Compound & Case & Theory & Remark & Energy as two hydroxyls less that as the whole molecule [eV] \\
\hline
H2O impurity (one molecule, intact or as two OH) in underdense amorphous InGaZnO$_4$ (5.53 g/cm³) & at a site beside a void where it rests at charge 0 as two hydroxyls, with O bonded to Zn at 1.96 Å, In at 2.22 Å, and O bonded to In at 2.23 Å, In at 2.23 Å, In at 2.57 Å & hybrid DFT (HSE06) & a learned potential made the glass; not checked against measurements, and a related check on crystals missed; one site in one model; includes a lasting rearrangement of the glass & -0.41 \\